Tl3Mn2PaS6 (C2/m) by r2SCAN => shortest Mn–S distance 2.62 Å, shortest Pa–S distance 2.65 Å, shortest Tl–S distance 3.19 Å
NiMn2I6 (C2/m) by r²SCAN+U+rVV10 => conduction-band effective mass along b 1.4 m_0, electron effective mass along c 3.5 m_0, effective mass of electrons normal to the (100) plane 23 m_0
La3Tl (Pm-3m) by r2SCAN (remark: metallic, and in good metals electrons carry most of the heat) => bulk modulus divided by modulus of rigidity 1.65, speed of sound (longitudinal) 2.89 km s⁻¹, transverse sound velocity 1.67 km s⁻¹, average elastic wave velocity v_m 1.86 km s⁻¹, T_D 173 K, minimum phonon thermal conductivity 0.34 W/m·K
VFe2Rh5 (Pbam) by r2SCAN => n(V 3d) per atom summed over filled states 3.7, E_F-referenced center of mass of the occupied V 3d partial DOS -3.13 eV, n(Fe 3d) per atom summed over filled states 6.4, E_F-referenced center of mass of the occupied Fe 3d partial DOS -3.88 eV, n(Rh 4d) per atom summed over filled states 8.3, E_F-referenced center of mass of the occupied Rh 4d partial DOS -3.06 eV
SrEu2I6 (P-31m) by r²SCAN+SOC => spin part of the magnetisation 0.40 T
TlCoFeF6 (P-1) by r²SCAN+U shifted to the HSE06 gap => threshold energy for direct absorption of 1 per micrometer 2.85 eV, calculated onset–gap separation (E_onset − E_gap) 0.07 eV, threshold energy for direct absorption of 10 per micrometer 5.04 eV, coefficient of direct absorption for 589 nm light 0.00 per μm, theoretical maximum power conversion efficiency of a 0.5 μm thick solar cell from direct absorption 3.5 %
Sc3Pt2CuIn3 (P-62m) by r2SCAN => mean Sc Bader volume 11.2 Å^3, mean Pt Bader volume 27.1 Å^3, mean Cu Bader volume 16.9 Å^3, mean In Bader volume 21.6 Å^3
Pd3Sn2Ge (P21/m) by r2SCAN => ρλ along the worst axis 31.7 ×10⁻¹⁶ Ω m²
ScTiCu4Zn2 (P4/mmm) by r2SCAN => ρλ along the worst axis 13.8 ×10⁻¹⁶ Ω m²
Ba2NpSe4 (Pbam) by HSE06 => calculated energy gap 1.95 eV
RbYCuBr5 (C2/c) by r²SCAN+rVV10 => n(Rb 4p) per atom summed over filled states 6.0, occupied Rb 4p band center relative to the valence band maximum -10.73 eV, n(Y 4d) per atom summed over filled states 1.7, n(Cu 3d) per atom summed over filled states 9.9, occupied Cu 3d band center relative to the valence band maximum -0.49 eV, n(Br 4p) per atom summed over filled states 5.5
NiScIO6 (P-31c) by HSE06 => calculated energy gap 3.84 eV
CsKCuAs (P21/m) by HSE06 => calculated smallest direct gap 1.44 eV, calculated E_gap with SO coupling 1.43 eV
TaAgAu4 (P4/mmm) by r2SCAN => mean Ta Bader volume 14.1 Å^3, mean Ag Bader volume 15.7 Å^3, mean Au Bader volume 18.7 Å^3
K2PdBr4F2 (C2/m) by r²SCAN+rVV10 => mean K Bader volume 20.8 Å^3, mean Pd Bader volume 12.8 Å^3, mean Br Bader volume 34.5 Å^3, mean F Bader volume 17.0 Å^3
beta-Tl2TeO3 by r²SCAN+rVV10 => m_h* (DOS) 5.6 m_0, N_v at 300 K 3.3e+20 cm^-3, energy offset between the first and second valence bands 0.00 eV
Eu(ClO4)3 (P63/m), 151Eu nuclear gamma resonance (NGR) spectrum by r2SCAN => europium isomer shift referenced to EuF3 -1.6 mm/s
ScPdAgAu (I-4m2) by r2SCAN => DOS at E_F 0.39 per eV per atom
Ba4Pd2Au (I-42d) by r2SCAN => 5d-projected local density of states at the Fermi level per eV per barium atom 0.70, 4d-projected local density of states at the Fermi level per eV per palladium atom 0.074, 5d-projected local density of states at the Fermi level per eV per gold atom 0.026
RhAs4 (P21/c) by r2SCAN => L* (CIELAB colour) 72, a* 0.00, b* (CIELAB color) -3, chroma in the CIE L*a*b* colour space 3
WCrPt6 (P4/mmm) by r2SCAN => calculated E_gap with SO coupling 0.00 eV
NpZr2F11 (Ibam) by r²SCAN+U => n(F 2p) per atom summed over filled states 5.5, occupied F 2p band center relative to the valence band maximum -5.95 eV
MgCr2F12 (P-1) by r²SCAN+U+rVV10 => elastic shear modulus 15.8 GPa, elastic modulus (E) 38.4 GPa, Poisson's ratio σ 0.21, density 3.36 g cm⁻³, bulk modulus B 21.9 GPa, A_U 1.1
ZrNiCuAl (F-43m) by r2SCAN => interband part of Im ε(ω) at a photon energy of 3 eV 14, interband part of Im ε(ω) at a photon energy of 5 eV 12